Compound; Symmetry; Functional; Formation energy per atom [eV per atom]
AlTi₃Ni₃Ru; R3m; SevenNet-0 (machine-learned potential); -0.50